When YbLuCo4 (space group I-4m2) is calculated with HISS (remark: doubtful: it includes the strain energy of another functional's geometry), the YbCo2–LuCo2 mixing energy (Fd-3m endmembers as reference) is 28.44 meV per atom.